Simulation summary

Within DFT-LDA, a neutral Al interstitial in GaAlSbAs (R3m) (28-atom cell, from the pure elements) (remark: doubtful: it includes the strain energy of another functional's geometry) is found to have a defect formation energy of 1.8 eV.
CoFeB2 (Pmc2_1, No. 26) was studied in DFT (PBEsol), where its density of states within about 0.2 eV of the Fermi energy equals 0.570 states/eV per atom, its degree of spin polarisation around E_F equals -65.57 % and its largest local spin magnetic moment μ_spin equals 0.999 Bohr magnetons.
Within r²SCAN+D3(BJ), Bi2Sb4Te9 (Cm) is found to have an E_form of -0.2 eV/atom.
The (11-20) surface of PtSeTe (P3m1) (9.8 Å film) was studied in WC (remark: doubtful: it includes the strain energy of another functional's geometry), where its surface energy γ equals 0.9 J m-2.
Within DFT (PBE), the (100) face of RhLaSi3 (I4mm, No. 107) (12.7 Å thick layer) (remark: doubtful: it includes the strain energy of another functional's geometry) is found to have a surface energy γ of 1.1 J m-2.
Within DFT (PBE), Nb2TiC3 (Immm) is found to have an E_form of -0.7 eV/atom.
The (110) face of CaSrPCl (P4/mmm, No. 123) (15.2 Å thick layer) was studied in rSCAN, where its conduction band minimum below the vacuum level equals 2.6 eV.
A neutral vacant gallium site (VGa) in GaAgBeS3 (P-1, No. 2) (vs. pure elements, 36 atoms/cell) was studied in AM05 (remark: doubtful: it includes the strain energy of another functional's geometry), where its defect formation energy equals 3.1 eV.
Within DFT (PBEsol), the (100) face of zirconia (P4_2/nmc, No. 137) (3.6 Å thick layer) is found to have a valence band maximum below the vacuum level of 6.2 eV.
Within DFT (PBEsol), substitutional germanium on the silicon site (GeSi) in B31 nickel monosilicide (doped with 6.25% germanium) is found to have a density of states within about 0.4 eV of the Fermi energy of 0.270 states/eV per atom.
Within DFT (PBEsol), a neutral Li interstitial in rock-salt PbSe (Fm-3m) (32-atom cell, from the pure elements) (remark: doubtful) is found to have a defect formation energy of -0.5 eV.
Within DFT (r2SCAN), the (11-20) face of ordered HgS0.5Se0.5 (P3m1, No. 156) (8.5 Å thick layer) (remark: doubtful: it includes the strain energy of another functional's geometry) is found to have a surface energy γ of 0.1 J m-2.